| Crystal | Space group | System | Functional | Result |
|---|---|---|---|---|
| Na2HgSn | P4/nmm | - | DFT (r2SCAN) | crystallographic density D_x 6.07 g/cm³; crystal binding energy relative to isolated atoms 1.67 eV atom⁻¹; electronic DOS g(E_F) 0.366 per eV per atom |
| NiGaSbS4 | P2/m | - | r2SCAN+rVV10 | crystallographic density D_x 4.14 g/cm³; decomposition energy ΔE_d (compound minus competing phases) 18 meV/atom; crystal binding energy relative to isolated atoms 3.84 eV atom⁻¹ |
| Ca3Hf2O7 | Cmc21 | - | DFT (r2SCAN) | crystallographic density D_x 6.13 g/cm³; decomposition energy ΔE_d (compound minus competing phases) 20 meV/atom; crystal binding energy relative to isolated atoms 6.80 eV atom⁻¹ |
| BiB2Se6 | No. 13 | - | r2SCAN+rVV10 | crystallographic density D_x 4.52 g/cm³; decomposition energy ΔE_d (compound minus competing phases) 38 meV/atom; crystal binding energy relative to isolated atoms 3.68 eV atom⁻¹ |
| Ga5Cu2O2N | No. 10 | spin-restricted | DFT (r2SCAN) | crystallographic density D_x 6.10 g/cm³; crystal binding energy relative to isolated atoms 4.05 eV atom⁻¹; electronic DOS g(E_F) 0.113 per eV per atom |
| BiTlKF6 | No. 47 | - | DFT (r2SCAN) | crystallographic density D_x 6.38 g/cm³; decomposition energy ΔE_d (compound minus competing phases) 42 meV/atom; crystal binding energy relative to isolated atoms 3.66 eV atom⁻¹ |
| Mn4Ca3NaTe8 | No. 166 | - | DFT (r2SCAN) | crystallographic density D_x 5.08 g/cm³; decomposition energy ΔE_d (compound minus competing phases) 83 meV/atom; crystal binding energy relative to isolated atoms 3.46 eV atom⁻¹; electronic DOS g(E_F) 0.23 per eV per atom |
| Ti3FeCo2N | Fd-3m | - | DFT (r2SCAN) | crystallographic density D_x 6.52 g/cm³; decomposition energy ΔE_d (compound minus competing phases) 25 meV/atom; crystal binding energy relative to isolated atoms 5.50 eV atom⁻¹; electronic DOS g(E_F) 0.50 per eV per atom |
| NiZnSb2O5 | No. 14 | - | r2SCAN+U+rVV10 | crystallographic density D_x 5.62 g/cm³; decomposition energy ΔE_d (compound minus competing phases) 42 meV/atom |
| Zn2RhCo | No. 139 | - | DFT (r2SCAN) | crystallographic density D_x 9.39 g/cm³; decomposition energy ΔE_d (compound minus competing phases) 98 meV/atom; crystal binding energy relative to isolated atoms 3.50 eV atom⁻¹; electronic DOS g(E_F) 0.39 per eV per atom |
| Mo7Sr9O24 | No. 148 | - | DFT (r2SCAN) | crystallographic density D_x 5.84 g/cm³; decomposition energy ΔE_d (compound minus competing phases) 37 meV/atom; crystal binding energy relative to isolated atoms 5.75 eV atom⁻¹; electronic DOS g(E_F) 0.11 per eV per atom |
| In2SiO3 | No. 12 | - | DFT (r2SCAN) | crystallographic density D_x 4.19 g/cm³; decomposition energy ΔE_d (compound minus competing phases) 116 meV/atom; crystal binding energy relative to isolated atoms 4.92 eV atom⁻¹ |
| ZrTi2C | R-3m | - | DFT (r2SCAN) | crystallographic density D_x 5.29 g/cm³; decomposition energy ΔE_d (compound minus competing phases) 44 meV/atom; crystal binding energy relative to isolated atoms 6.19 eV atom⁻¹; electronic DOS g(E_F) 0.58 per eV per atom |
| MnCaBa2Se4 | No. 11 | - | DFT (r2SCAN) | crystallographic density D_x 4.80 g/cm³; decomposition energy ΔE_d (compound minus competing phases) 21 meV/atom; crystal binding energy relative to isolated atoms 4.45 eV atom⁻¹ |
| CsBaYAl2V8Si14O46 | P1 | - | r2SCAN+U+rVV10 | crystallographic density D_x 2.46 g/cm³; decomposition energy ΔE_d (compound minus competing phases) 90 meV/atom |
| VSr3Sb3 | No. 62 | - | DFT (r2SCAN) | crystallographic density D_x 4.76 g/cm³; decomposition energy ΔE_d (compound minus competing phases) 87 meV/atom; crystal binding energy relative to isolated atoms 3.48 eV atom⁻¹; electronic DOS g(E_F) 0.35 per eV per atom |
| FeLuC | No. 131 | - | DFT (PBEsol) | crystallographic density D_x 9.67 g/cm³; decomposition energy ΔE_d (compound minus competing phases) 18 meV/atom; electronic DOS g(E_F) 1.06 per eV per atom |
| Cr3KSi2O9 | No. 194 | - | DFT (r2SCAN) | crystallographic density D_x 3.59 g/cm³; crystal binding energy relative to isolated atoms 5.72 eV atom⁻¹ |
| ZrFeO4 | No. 7 | - | r2SCAN+U | crystallographic density D_x 4.99 g/cm³; decomposition energy ΔE_d (compound minus competing phases) 85 meV/atom |
| NbTa2LaN6 | No. 12 | - | DFT (r2SCAN) | crystallographic density D_x 7.55 g/cm³; decomposition energy ΔE_d (compound minus competing phases) 70 meV/atom; crystal binding energy relative to isolated atoms 6.78 eV atom⁻¹ |
| Fe3Ag4KF14 | No. 166 | - | DFT (r2SCAN) | crystallographic density D_x 4.74 g/cm³; crystal binding energy relative to isolated atoms 3.90 eV atom⁻¹ |
| PtPd6CoSi4 | No. 189 | - | DFT (r2SCAN) | crystallographic density D_x 9.93 g/cm³; decomposition energy ΔE_d (compound minus competing phases) 57 meV/atom; crystal binding energy relative to isolated atoms 5.07 eV atom⁻¹; electronic DOS g(E_F) 0.15 per eV per atom |
| NiMgO2 | No. 166 | - | r2SCAN+U | crystallographic density D_x 5.18 g/cm³; decomposition energy ΔE_d (compound minus competing phases) 10 meV/atom |
| MgGeBi2 | No. 156 | - | r2SCAN+rVV10 | crystallographic density D_x 7.22 g/cm³; decomposition energy ΔE_d (compound minus competing phases) 137 meV/atom; crystal binding energy relative to isolated atoms 2.74 eV atom⁻¹; electronic DOS g(E_F) 0.36 per eV per atom |